1. CsMgAgSe<sub>2</sub> (space group C2/m), neutral silver vacancy, 30-atom cell, from the pure elements: r2SCAN formation energy 1.37 eV
2. Ba<sub>2</sub>PtCuSb<sub>2</sub> (space group P-6m2), neutral copper vacancy, 24-atom cell, from the pure elements: r²SCAN+SOC (remark: doubtful: it includes the strain energy of another functional's geometry) formation energy 0.55 eV